Calculated properties

According to r²SCAN, In on Hf's site next to Si on Hf's site in monoclinic HfO2 in P21/c (charge -1) has a Bader atomic charge at a single O site (distance to defect centre: 3.1 Å) of -1.30 e, a Bader atomic charge at a single O site (distance to defect centre: 3.3 Å) of -1.33 e, a Bader atomic charge at a single O site (distance to defect centre: 3.6 Å) of -1.31 e, a Bader atomic charge at a single Hf site (distance to defect centre: 3.7 Å) of 2.63 e, a Bader atomic charge at a single O site (distance to defect centre: 3.8 Å) of -1.34 e and a Bader atomic charge at a single O site (distance to defect centre: 3.9 Å) of -1.29 e.

At the r2SCAN on r2SCAN+rVV10 geometries level, an O atom (bonded to S, and to Co of the surface) of intact adsorbed MeSO3H on Co(0001) (clean surface) (at a coverage of 1.19/nm²) (remark: at best metastable, as a reacted form is lower) shows a Q_Bader of O (ground state) of -1.35 e, a Bader charge on O in the core-hole state, including the charge of the hole of -0.79 e and an adsorbate Bader electron gain in the core-hole state (overstates charge transfer) of 0.30.

At the r²SCAN level, the (Ga_Hf–Al_Zr) defect complex in HZO in Pc (ferroelectric orthorhombic phase with alternating (001) planes of Hf and Zr, q = -2) shows a Bader atomic charge at a single O site (distance to defect centre: 4.2 Å) of -1.29 e, a Bader atomic charge at a single O site (distance to defect centre: 4.4 Å) of -1.32 e and a Bader atomic charge at a single Zr site (distance to defect centre: 4.5 Å) of 2.67 e.

According to r²SCAN, a vacancy of O next to a vacancy of O in rhombohedral LaAlO3 in R-3c (charge 0) (remark: the vacancy's electrons may be shared out unevenly) has a Bader atomic charge at a single O site (distance to defect centre: 3.1 Å) of -1.57 e, a Bader atomic charge at a single Al site (distance to defect centre: 3.1 Å) of 2.20 e, a mean QTAIM charge q(La) of 2 atoms 3.5 Å from the centre of the defect of 2.04 e, a Bader atomic charge at a single O site (distance to defect centre: 3.6 Å) of -1.58 e, a mean QTAIM charge q(La) of 2 atoms 3.6 Å from the centre of the defect of 2.07 e and a Bader atomic charge at a single O site (distance to defect centre: 3.7 Å) of -1.58 e.

At the r2SCAN on r2SCAN+rVV10 geometries level, a surface O atom (bonded to 2 H and Zn; donating 2 H bonds to O; 0.6 Å above the adsorbate-free surface's top heavy atom) beside reacted Si2Cl6 (split into Cl5Si2 (on O) and Cl (on Zn)) on hydroxylated wurtzite ZnO(0001) surface with 5.6 OH per nm² in bridge sites (at a coverage of 0.92/nm²) (remark: the slab has an unscreened polarization field; other products may be lower) shows a Q_Bader of O (ground state) of -1.34 e and a Bader charge on O in the core-hole state, including the charge of the hole of -0.89 e.

According to r2SCAN on r2SCAN+rVV10 geometries, a surface O atom (bonded to Ti, and to Ti of the adsorbate; accepting an H bond from O; 0.1 Å above the adsorbate-free surface's top heavy atom) beside the adsorbed product of the step O-H* + Ti(C5Me5)(OMe)3 → O-Ti(C5Me5)(OMe)2* + MeOH on hydroxylated anatase TiO2(001) slab with 4.7 terminally bound OH per nm² of surface (at a coverage of 0.78/nm²) (remark: the real surface's full reconstruction is left out; the product may have lower forms) has a Q_Bader of O (ground state) of -1.14 e and a Bader charge on O in the core-hole state, including the charge of the hole of -0.73 e.

According to r²SCAN, the (v_O–Al_La) defect complex in hexagonal lanthana (charge +2, on the O site with 6 La at 2.73 Å and the O site with 4 La at 2.37 to 2.45 Å, atom: O with 1 Al at 1.81 Å and 3 La at 2.38 to 2.43 Å, 1.8 Å from the defect) has a QTAIM atomic charge of O in the ground state of -1.50 e and a change in O Bader charge relative to the perfect crystal of -0.14 e.

According to r²SCAN, the Tc_Ti defect in tetragonal STO in I4/mcm (q = +3) has a mean QTAIM charge q(O) of 6 atoms 1.9 Å from the centre of the defect of -1.12 e, a mean QTAIM charge q(Sr) of 2 atoms 3.4 Å from the centre of the defect of 1.64 e, a mean QTAIM charge q(Sr) of 6 atoms 3.5 Å from the centre of the defect of 1.64 e, a Bader atomic charge at a single Ti site (distance to defect centre: 4.0 Å) of 2.29 e, a mean QTAIM charge q(O) of 2 atoms 4.3 Å from the centre of the defect of -1.28 e and a Bader atomic charge at a single Ti site (distance to defect centre: 5.5 Å) of 2.31 e.

According to r2SCAN on r2SCAN+rVV10 geometries, an O atom (in C4H13N2O3Si; bonded to O and C) of the adsorbed product of the step O-SiH(NMe2)2* + O3 → O-SiH(NMe2)(NMeCH2-OOOH)* (earlier: SiH(NMe2)3 binds at O-H and loses NMe2 as HNMe2) on (101) face of alpha-cristobalite SiO2 carrying 4.9 hydroxyls per square nanometre as single silanols (at a coverage of 0.61/nm²) (remark: the product may have lower forms; less sure, as electrons probably drifted into a level that the hole pulls down) has a Bader charge on O in the core-hole state, including the charge of the hole of -0.31 e and an adsorbate Bader electron gain in the core-hole state (overstates charge transfer) of 0.09.

According to r²SCAN, Si on Hf's site next to interstitial H in HfSiO4 in I41/amd (charge +1, atom: O with 2 Si at 1.67 to 1.69 Å and 1 Hf at 2.19 Å, 1.7 Å from the defect) has a QTAIM atomic charge of O in the ground state of -1.59 e and a change in O Bader charge relative to the perfect crystal of -0.11 e.

At the r2SCAN on r2SCAN+rVV10 geometries level, an O atom (in CHO2; bonded to C, and to 2 Y of the surface) of reacted HCOOH (split into CHO2 (on Y) and H (on O)) on hydroxylated bixbyite Y2O3(111) surface with 3.1 bridging OH groups per nm² (at a coverage of 0.52/nm²) (remark: other products may be lower) shows a Q_Bader of O (ground state) of -1.32 e, a Bader charge on O in the core-hole state, including the charge of the hole of -0.75 e and an adsorbate Bader electron gain in the core-hole state (overstates charge transfer) of 0.15.

According to r²SCAN, the (Si_Ge–As_Ge) defect complex in rutile germania in P4_2/mnm (charge +1, atom: O with 1 As at 1.84 Å, 1 Ge at 1.92 Å and 1 Si at 1.93 Å, 1.8 Å from the defect) has a QTAIM atomic charge of O in the ground state of -1.30 e and a change in O Bader charge relative to the perfect crystal of -0.01 e.

According to r²SCAN, the (In_Ga–Ca_Ga) defect complex in beta-gallium(III) oxide (charge -1, on the Ga site with 6 O at 1.94 to 2.07 Å, atom: O with 2 Ga at 1.83 to 2.00 Å, 1 In at 2.17 Å and 1 Ca at 2.27 Å, 2.2 Å from the defect) has a QTAIM atomic charge of O in the ground state of -1.33 e and a change in O Bader charge relative to the perfect crystal of -0.02 e.

According to r2SCAN on r2SCAN+rVV10 geometries, a surface O atom (bonded to H and Al, and to W of the adsorbate; donating 2 H bonds to O; 0.7 Å above the adsorbate-free surface's top heavy atom) beside intact adsorbed WOCl4 on hydroxylated (0001) surface of α-Al2O3 with a bridging OH density of 15.3 nm⁻² (at a coverage of 0.73/nm²) (remark: a bond of the surface opens) has a Q_Bader of O (ground state) of -1.29 e and a Bader charge on O in the core-hole state, including the charge of the hole of -0.86 e.

According to r2SCAN on r2SCAN+rVV10 geometries, an O atom (bonded to H and Si, and to Si of the surface) of intact adsorbed SiMe3(OH) on bare NiSi(010), in the setting Pnma, whose b is the shortest axis (coverage 0.89 per nm²) (remark: the thin slab distorts; the surface is metastable, as it has a lower form) has a Q_Bader of O (ground state) of -1.59 e, a Bader charge on O in the core-hole state, including the charge of the hole of -1.01 e and an adsorbate Bader electron gain in the core-hole state (overstates charge transfer) of 0.46.

According to r²SCAN, a single O atom inserted into amorphous Ru80P20 (single cell, lowest-energy site, Ru neighbors at 1.92, 2.04, 2.05 and 2.10 Å) (remark: a most stable site has a host atom moved to another place, and a lower one may have been missed; a learned potential made the glass) has a Bader charge on O of -0.95 e, an estimated partial volume per O atom of 9.6 Å³ and a maximum host-atom displacement d_max (found for phosphorus) of 1.96 angstrom.

At the r²SCAN level, the (O_N–Be_B) defect complex in hexagonal boron nitride (at the measured lattice, charge 0, atom: O with 2 B at 1.44 Å and 1 Be at 1.58 Å, part of the defect) shows a QTAIM atomic charge of O in the ground state of -1.65 e.

According to r2SCAN on r2SCAN+rVV10 geometries, an O atom (in C5MoO5; bonded to C and Mo) of reacted Mo(CO)6 (split into C5MoO5 (on Pt) and CO (on Pt)) on Pt(111) (clean surface) (at a coverage of 0.94/nm²) (remark: other products may be lower) has a Q_Bader of O (ground state) of -1.15 e, a Bader charge on O in the core-hole state, including the charge of the hole of -0.74 e and an adsorbate Bader electron gain in the core-hole state (overstates charge transfer) of 0.96.

At the r²SCAN level, the (Y_Zr–Ga_Zr) defect complex in monoclinic zirconium dioxide in P2_1/c (q = -2) shows a mean QTAIM charge q(O) of 2 atoms 3.1 Å from the centre of the defect of -1.32 e, a Bader atomic charge at a single Zr site (distance to defect centre: 3.1 Å) of 2.66 e, a Bader atomic charge at a single O site (distance to defect centre: 3.2 Å) of -1.36 e, a Bader atomic charge at a single O site (distance to defect centre: 3.3 Å) of -1.31 e, a Bader atomic charge at a single O site (distance to defect centre: 3.5 Å) of -1.34 e and a Bader atomic charge at a single O site (distance to defect centre: 3.9 Å) of -1.37 e.

At the r2SCAN on r2SCAN+rVV10 geometries level, a surface O atom (bonded to Ge, and to Zr of the adsorbate; level with the adsorbate-free surface's top heavy atom) beside the adsorbed product of the step O-H* + ZrCp(NMe2)3 → O-Zr(C5H5)(NMe2)2* + HNMe2 on Ge(100)-(2×1) with one OH and one H coadsorbed on each dimer in a non-alternating arrangement along the row (at a coverage of 0.78/nm²) (remark: the product may have lower forms) shows a Q_Bader of O (ground state) of -1.27 e and a Bader charge on O in the core-hole state, including the charge of the hole of -0.78 e.

At the r2SCAN on r2SCAN+rVV10 geometries level, an O atom (in C4H10AlO; bonded to C and Al, and to Ti of the surface) of the adsorbed product of the step AlMe2(OiPr) → AlMe(OiPr)* + Me* on bare TiN(100) (coverage 0.86 per nm²) (remark: the program warned about the relaxation's electronic state; the product may have lower forms; the hole is probably overscreened in this small cell) shows a Bader charge on O in the core-hole state, including the charge of the hole of -0.81 e and an adsorbate Bader electron gain in the core-hole state (overstates charge transfer) of 0.39.

At the r2SCAN on r2SCAN+rVV10 geometries level, a surface O atom (bonded to 2 Ta, and to Al of the adsorbate; 1.7 Å below the adsorbate-free surface's top heavy atom) beside the adsorbed product of the step O-AlMe(OiPr)* + H2O → O-Al(OH)(OiPr)* + CH4 (earlier: AlMe2(OiPr) monomer binds at O-H and loses Me as CH4) on Ta2O5 (amorphous, 4.7 surface OH per nm²) (at a coverage of 0.79/nm²) (remark: one small patch, and a learned potential made the glass; the surface is metastable, as it has a lower form; the product may have lower forms) shows a Q_Bader of O (ground state) of -1.38 e and a Bader charge on O in the core-hole state, including the charge of the hole of -0.83 e.

At the r2SCAN on r2SCAN+rVV10 geometries level, an O atom (bonded to O, and to In of the surface) of intact adsorbed O2 on bare InP (110) substrate (at a coverage of 0.68/nm²) (remark: a bond of the surface opens; less sure, as electrons probably drifted into a level that the hole pulls down) shows a Bader charge on O in the core-hole state, including the charge of the hole of -0.56 e and an adsorbate Bader electron gain in the core-hole state (overstates charge transfer) of 0.77.

According to r2SCAN on r2SCAN+rVV10 geometries, a surface O atom (bonded to H and Si, and to Zr of the adsorbate; 0.1 Å below the adsorbate-free surface's top heavy atom; one of 2 alike) beside reacted ZrCl4 (split into Cl3Zr (on O) and Cl (with no bond to the surface)) on OH-terminated Si(111) (one OH per surface Si atom) (at a coverage of 0.87/nm²) (remark: an idealized termination; other products may be lower) has a Q_Bader of O (ground state) of -1.46 e and a Bader charge on O in the core-hole state, including the charge of the hole of -0.92 e.